DFT (r2SCAN) run on LaCeSi3 (Cmcm) finished: ρ × λ (worst axis) = 46.2 ×10⁻¹⁶ Ω m²
DFT (r2SCAN) run on Ca2LaZn2 (Cmcm) finished: ρ × λ (worst axis) = 77.0 ×10⁻¹⁶ Ω m²
DFT (r2SCAN) run on Zr₂Al₄C₅ (R3̄m, no. 166) finished: ρ × λ (worst axis) = 118 ×10⁻¹⁶ Ω m²
DFT (r2SCAN) run on La₈Sn₂Si (C2/m, no. 12) finished: ρ × λ (worst axis) = 33.9 ×10⁻¹⁶ Ω m², transport spin polarization = 3 %
DFT (r2SCAN) run on NdNiIn (P-62m) finished: ρ × λ (worst axis) = 22.6 ×10⁻¹⁶ Ω m²
DFT (r2SCAN) run on Mg₂Cu₂Ge (C2/c, no. 15) finished: ρ × λ (worst axis) = 25.3 ×10⁻¹⁶ Ω m²
r²SCAN+U run on CeAm2O4 (Pbam) finished: ρ × λ (worst axis) = 77.6 ×10⁻¹⁶ Ω m², transport spin polarization = 100 %
DFT (r2SCAN) run on Zr₆RhPd (R3̄, no. 148) finished: ρ × λ (worst axis) = 15.6 ×10⁻¹⁶ Ω m²
DFT (r2SCAN) run on Ba₄Mg₃Ga (P4/mmm, no. 123) finished: ρ × λ (worst axis) = 32.9 ×10⁻¹⁶ Ω m²
DFT (r2SCAN) run on FePd₄Cu₃ (C2/m, no. 12) finished: ρ × λ (worst axis) = 15.1 ×10⁻¹⁶ Ω m², transport spin polarization = 44 %
DFT (r2SCAN) run on Sr₂Ag₄Sn₃Bi (P4̄m2, no. 115) finished: ρ × λ (worst axis) = 25.8 ×10⁻¹⁶ Ω m²
DFT (r2SCAN) run on Ba₂Pd₄Sb₃P (P4̄m2, no. 115) finished: ρ × λ (worst axis) = 95.3 ×10⁻¹⁶ Ω m²
DFT (r2SCAN) run on V₁₀Mn (C2/m, no. 12) finished: ρ × λ (worst axis) = 12.7 ×10⁻¹⁶ Ω m²
DFT (r2SCAN) run on MgAg7In2Sn2 (I4/mmm) finished: ρ × λ (worst axis) = 21.5 ×10⁻¹⁶ Ω m²
DFT (r2SCAN) run on Pt2ZnGa3 (Pmc21) finished: ρ × λ (worst axis) = 29.1 ×10⁻¹⁶ Ω m²
DFT (r2SCAN) run on Ca₃Ag₇Ga₄ (C2/m, no. 12) finished: ρ × λ (worst axis) = 23.0 ×10⁻¹⁶ Ω m²